Computed values

With r2SCAN+rVV10, we obtain for polar orthorhombic HfO2 (space group Pca2_1) with 6.25% of the cations replaced by Y and 3.12% of the anions replaced by F (stress-free, Hf30Y2O62F2 SQS supercell, one configuration) (remark: not checked against measurements) a VRH bulk modulus of 222 GPa and a G_VRH of 115 GPa.

With r2SCAN+rVV10, we obtain for m-ZrO2 (space group P21/c) with substitutional Y at 6.25% and Gd at 6.25% of cation sites plus charge-compensating vacancies at 3.12% of O sites (stress-free, Zr28Y2Gd2O62 SQS supercell, one configuration) (remark: not checked against measurements) a VRH bulk modulus of 180 GPa and a G_VRH of 84 GPa.

Calculations on Ga/F co-substituted tetragonal ZrO2 of space group P42/nmc, with Ga on 12.5% of cation sites and F on 6.25% of anion sites (stress-free, Zr28Ga4O60F4 SQS supercell, one configuration) with r2SCAN+rVV10 (remark: not checked against measurements; the tetragonal cell is distorted, and is tetragonal only on average) yield a VRH bulk modulus of 186 GPa and a G_VRH of 49 GPa.

With r2SCAN+rVV10, we obtain for monoclinic (P21/c) HfO2 with Sc on 3.12% of the cation sites and Ta on 3.12% of the cation sites (stress-free, one quasi-random Hf30ScTaO64 cell) (remark: not checked against measurements) a VRH bulk modulus of 191 GPa and a G_VRH of 104 GPa.